Crystal & Theory & Remark & Result & experiment \\
\hline
F-43m CdS(110) on C2/c Al2Ge2O7(110) & r2SCAN+rVV10 with HSE06 band edges & - & VBO (film relative to the substrate) 1.70 eV; CBO (film relative to the substrate) -1.85 eV & - \\
cubic RbI(100)/orthorhombic PbZrO$_3$(001) & r2SCAN+rVV10 with HSE06 band edges & - & VBO (film relative to the substrate) -0.03 eV; CBO (film relative to the substrate) 1.04 eV & - \\
cubic GaAs(111)B/cubic InP(111)A, coincidence cell 3 & r2SCAN+rVV10 & not checked against measurements & VBO (film relative to the substrate) 0.36 eV; CBO (film relative to the substrate) 0.23 eV & the interface of InP with GaAs: conduction band offset = 0.43 eV (in size) \\
tetragonal ZnSiAs$_2$(100)/tetragonal ZnGeAs$_2$(100), coincidence cell 3 & HSE06 & not checked against measurements & VBO (film relative to the substrate) -0.22 eV; CBO (film relative to the substrate) 0.42 eV & - \\
cubic GaP(111)B/trigonal Pr$_2$O$_2$S(0001) & r2SCAN+rVV10 with HSE06 band edges & 4f levels left out & VBO (film relative to the substrate) 0.87 eV; CBO (film relative to the substrate) -0.80 eV & - \\
tetragonal AlInP$_2$(100) [zincblende (110)]/cubic CuBr(110) & r2SCAN+rVV10 with dielectric-dependent hybrid r2SCAN band edges & this method missed its lab check & VBO (film relative to the substrate) 0.39 eV; CBO (film relative to the substrate) 0.09 eV & - \\
tetragonal GdVO$_4$(110)/orthorhombic CdP$_2$(010) & r2SCAN+rVV10 with HSE06 band edges & 4f levels left out & VBO (film relative to the substrate) -3.61 eV; CBO (film relative to the substrate) -1.27 eV & - \\
F-43m GaSb(100) on P63cm YInO3(10-10) & r2SCAN+rVV10 with HSE06 band edges & - & VBO (film relative to the substrate) 3.35 eV; CBO (film relative to the substrate) 0.39 eV & - \\
rhombohedral CaGa$_2$As$_2$(10$\bar{1}$4)/tetragonal BaTiO$_3$(100) & r2SCAN+rVV10 with HSE06 band edges & - & VBO (film relative to the substrate) 3.98 eV; CBO (film relative to the substrate) 1.10 eV & - \\
tetragonal AgGaS$_2$(103)/tetragonal AgGaSe$_2$(103) & HSE06 & not checked against measurements & VBO (film relative to the substrate) -0.46 eV; CBO (film relative to the substrate) 0.42 eV & - \\
InSe(0001) [P6$_3$/mmc]/tetragonal KAgO(110) & r2SCAN+rVV10 with HSE06 band edges & - & VBO (film relative to the substrate) -0.74 eV; CBO (film relative to the substrate) -2.58 eV & - \\
cubic GeTe(100)/cubic InSb(100) & r2SCAN+rVV10 with HSE06 band edges & - & VBO (film relative to the substrate) 0.17 eV; CBO (film relative to the substrate) 0.36 eV & - \\
cubic C(100)/tetragonal Ba$_2$ZrS$_4$(001) & r2SCAN+rVV10 with HSE06 band edges & - & VBO (film relative to the substrate) 0.66 eV; CBO (film relative to the substrate) 4.61 eV & - \\
rhombohedral SnSb$_2$Te$_4$(0001)/rhombohedral La$_2$GeI$_2$(0001) & r2SCAN+rVV10 with HSE06 band edges & - & VBO (film relative to the substrate) 0.27 eV; CBO (film relative to the substrate) -0.15 eV & - \\
C2/c Bi2Se3O10(110) on P21/c PrCuS2(110) & r2SCAN+rVV10 with HSE06 band edges & 4f levels left out & VBO (film relative to the substrate) -3.47 eV & - \\
orthorhombic NdScO$_3$(001)/monoclinic TiS$_3$(10$\bar{1}$) & r2SCAN+rVV10 with HSE06 band edges & 4f levels left out & VBO (film relative to the substrate) -1.83 eV; CBO (film relative to the substrate) 3.20 eV & - \\